First-principles data

Within DFT (LDA), Hg_Ag in Ag₂F₆Mn in C2/m, No. 12 (1 of 6 replaced) is found to have a net magnetic moment of the simulation cell (spin only) of 10 Bohr magnetons and a largest single-site spin moment (m_max) of 3.749 Bohr magnetons. Within TM, a (10-10)-oriented surface of Ge₃La₂Mg₆ in P-62m, No. 189 (7.1 Å thick film) is found to have a work function φ of 3.67 eV. Within MS-PBEl, a (10-10)-oriented surface of NTaW in P31m, No. 157 (18.0 Å thick film) (remark: doubtful: it includes the strain energy of another functional's geometry) is found to have a surface energy of 2.51 J/m2. Within DFT (LDA), Sn substituting for P in BaThP2O8 in C2/c (1 in 8) is found to have a net magnetic moment of the simulation cell (spin only) of 0.998 Bohr magnetons and a largest single-site spin moment (m_max) of 0.538 Bohr magnetons. A (110)-oriented surface of MoNb₂Zn in P4/mmm, No. 123 (6.9 Å thick film) was studied in DFT-HSE06 (remark: doubtful: it includes the strain energy of another functional's geometry), where its surface energy equals 2.45 J/m2. A two-dimensional (2D) nanosheet of SeTeW in Pmmn, No. 59 (2 monolayers) was studied in rVV10, where its E_vac − E_VBM equals 4.91 eV. Within r²SCAN+rVV10, ClIO₄Pb₂Sb₂ in Amm2, No. 38 is found to have a hole effective mass (harmonic mean over directions) of 2.003 mₑ. Within MACE-MPA-0 (machine-learned potential), a (11-20)-oriented surface of MoO₂Sc in R-3m, No. 166 (4.5 Å thick film) is found to have a surface energy of 0.93 J/m2. Within r²SCAN+D3(BJ), Se₈TaTiZr₂ in C2/m, No. 12 is found to have an a of 25.39 Å, a unit-cell parameter b of 3.651 Å and a c-axis lattice parameter of 6.329 Å. AgAsO₄Zn in I-4, No. 82 was studied in MACE-MPA-0+D3(BJ) (machine-learned potential), where its formation energy equals -1.21 eV/atom. The (010) surface of orthorhombic ZnGeN2 in Pna21 (9.6 Å film) was studied in LAK (remark: doubtful: it includes the strain energy of another functional's geometry), where its surface energy equals 1.86 J/m2. Ti_Ta in 1T-tantalum disulfide in P-3m1, No. 164 (1 of 9 replaced) was studied in rVV10, where its ΔE_sub equals -1.05 eV. Within PBEsol+D3(BJ), P_Se in Sb₂Se₂Te in R-3m, No. 166 (1 of 14 replaced) is found to have a calculated largest gap near E_F of 0.329 eV and a calculated HOMO-LUMO gap of 0.000 eV. Within DFT-PBEsol, a (001)-oriented surface of In₂Sn in C2/m, No. 12 (13.0 Å thick film) is found to have a surface energy of 0.46 J/m2. Within DFT-PBEsol, a (010)-oriented surface of Ag₃Al₂Au₈ in Cmmm, No. 65 (22.4 Å thick film) is found to have a density of states within about 0.2 eV of the Fermi energy of 0.330 states/eV per atom. Within r²SCAN+D3(BJ), I substituting for Se (site 4 of 7) in NbW3Se7Te in P3m1 (1 in 21) is found to have an a of 3.372 Å, a c-axis lattice parameter of 26.47 Å, a ⟨d_NN⟩ (dopant site, 3-fold coordination) of 2.809 Å and a relative variation of the volume per atom of 1.457 %.